Calculations on the ordered Sr0.5Ca0.5O (11-20) surface [P-6m2] (6.8 Å film) with DFT (PBEsol) yield a theoretical VBM–CBM gap of 1.1 eV. Calculations on ScInTa2O8 [Cm] with DFT (r2SCAN) (remark: doubtful: the cell and its end members may not have kept one structure) yield a ScTaO4–InTaO4 mixing energy (Cmc21 endmembers as reference) of 10.84 meV/atom.